Compound & Symmetry & Theory & Remark & Enthalpy of mixing ΔH_mix from the F-43m end members CdTe and HgTe [meV atom⁻¹] \\
\hline
cubic CdHg3Te4 & P-43m, cubic & r2SCANh & doubtful: it includes the strain energy of another functional's geometry & 8.254 \\